Calculated properties

1. LaGe3 [Pm-3m]: DFT-LDA enthalpy of formation -0.51 eV atom⁻¹
2. tantalum tungsten molybdenum arsenide TaWMoAs$_3$ [P$\bar{6}$m2, No. 187]: GGA-PBE (remark: doubtful: it includes the strain energy of another functional's geometry) enthalpy of formation -0.16 eV atom⁻¹
3. ordered Ge$_{0.5}$Sn$_{0.5}$Ta$_2$C$_2$ [P3m1, No. 156]: WC (remark: doubtful: it includes the strain energy of another functional's geometry) enthalpy of formation 0.17 eV atom⁻¹
4. Pb$_2$B$_2$O$_5$ [P$\bar{1}$, No. 2]: GGA-PBEsol enthalpy of formation -1.96 eV atom⁻¹
5. LiTaP3O10H [C2]: GGA-PBE (remark: doubtful: it includes the strain energy of another functional's geometry) enthalpy of formation -1.95 eV atom⁻¹
6. ordered CdS$_{0.75}$Se$_{0.25}$ [P3m1, No. 156]: PET-OMAD-S (machine-learned potential) enthalpy of formation -0.61 eV atom⁻¹
7. Mg2GaAl3O8 [Cm]: DFT-LDA (remark: doubtful: it includes the strain energy of another functional's geometry) enthalpy of formation -2.92 eV atom⁻¹
8. Gd-Cu-Bi compound Gd$_5$CuBi$_3$ [P$\bar{6}$2m, No. 189]: PBE+U enthalpy of formation -0.67 eV atom⁻¹
9. potassium lanthanum titanium oxide KLaTi$_2$O$_6$ [Pmm2, No. 25]: vdW-DF-cx (remark: doubtful: it includes the strain energy of another functional's geometry) enthalpy of formation -3.47 eV atom⁻¹
10. CoPdNi2 [I4/mmm]: SevenNet-0 (machine-learned potential) enthalpy of formation 0.09 eV atom⁻¹
11. Co-Ni-Cu compound Co$_{10}$NiCu [P3m1, No. 156]: MACE-MPA-0 (machine-learned potential) enthalpy of formation 0.02 eV atom⁻¹
12. cubic Laves phase ZrZn$_2$: r²SCAN enthalpy of formation -0.33 eV atom⁻¹; vs measured: formation enthalpy = -148 kJ/mol, or -0.512 eV/atom (298 K)